clean α-Al2O3(0001), C atom (bonded to 2 H, C and Zn, and to Al of the surface; C-C 1.54 Å, C-Zn 2.02 Å, C-surface Al 2.31 Å) of intact adsorbed ZnEt2, coverage 0.73 per nm²; r²SCAN ΔSCF on r²SCAN+rVV10 geometries (remark: its lab check passed, but had no case like this; at best metastable, as a reacted form is lower); carbon 1s ionisation energy referred to the adsorbate-free surface's vacuum level after calibration against a single measured line 290.05 eV
Ru(0001), with a quarter layer of O in hcp hollows (2×2), C atom (in C11H13Hf; bonded to 3 H and Hf) of reacted HfCp2Me2 (split into C11H13Hf (on O) and CH3 (on Ru)), coverage 0.99 per nm²; r²SCAN ΔSCF on r²SCAN+rVV10 geometries (remark: its lab check passed, but had no case like this; other products may be lower); C 1s XPS peak position on a Fermi-referenced binding-energy scale calibrated with one measured line 282.65 eV
H-terminated Si(100)-(2×1) (one H per dimer atom), C atom (in C7H7O; bonded to 3 C) of reacted benzaldehyde (turned into C7H7O (with H from the slab, on Si)), coverage 0.85 per nm²; PBEsol ΔSCF on r²SCAN+rVV10 geometries (remark: its lab check passed, but had no case like this; other products may be lower); carbon 1s ionisation energy referred to the adsorbate-free surface's vacuum level after calibration against a single measured line 289.42 eV
hydroxylated monoclinic HfO2(-111), with 2.3 terminal OH and 2.3 bridging OH per nm², C atom (in C6H18N3Zr; bonded to 3 H and N; one of 6 alike) of the adsorbed product of the step O-H* + Zr(NMe2)4 → O-Zr(NMe2)3* + HNMe2, coverage 0.76 per nm²; HSE06 ΔSCF on r²SCAN+rVV10 geometries (remark: its lab check passed, but had no case like this; the product may have lower forms); carbon 1s ionisation energy referred to the adsorbate-free surface's vacuum level after calibration against a single measured line 290.74 eV
α-cristobalite SiO2(101) with 4.9 single silanols per nm², C atom (in C3H7ClSi; bonded to 2 H and 2 C) of the adsorbed product of the step O-Si(nPr)Cl2* + H → O-Si(nPr)Cl* + HCl (earlier: Si(nPr)Cl3 binds at O-H and loses Cl as HCl), coverage 0.61 per nm²; r²SCAN ΔSCF on r²SCAN+rVV10 geometries (remark: its lab check passed, but had no case like this; the product may have lower forms); carbon 1s ionisation energy referred to the adsorbate-free surface's vacuum level after calibration against a single measured line 290.35 eV
Ir(111) with one fcc-bound O atom per four top-layer Ir atoms (2×2 periodicity), C atom (bonded to 3 H and N; C-N 1.46 Å) of intact adsorbed SiMe3(NMe2), coverage 0.98 per nm²; PBEsol ΔSCF on r²SCAN+rVV10 geometries (remark: its lab check passed, but had no case like this; at best metastable, as a reacted form is lower); C 1s XPS peak position on a Fermi-referenced binding-energy scale calibrated with one measured line 285.29 eV
pristine CoSi2(111) terminated by a complete Si–Co–Si triple layer, C atom (bonded to H and 2 C, and to Si of the surface) of intact adsorbed MgCp2, coverage 0.91 per nm²; r²SCAN ΔSCF on r²SCAN+rVV10 geometries (remark: its lab check passed, but had no case like this; partly dissociated, with a bond stretched by over 18%); C 1s XPS peak position on a Fermi-referenced binding-energy scale calibrated with one measured line 284.35 eV
Mo(110)-(2×1) with 0.5 ML of O in threefold hollow sites, C atom (bonded to H, O and C, and to 2 Mo of the surface) of intact adsorbed butanal, coverage 0.89 per nm²; PBEsol ΔSCF on r²SCAN+rVV10 geometries (remark: its lab check passed, but had no case like this); C 1s XPS peak position on a Fermi-referenced binding-energy scale calibrated with one measured line 285.05 eV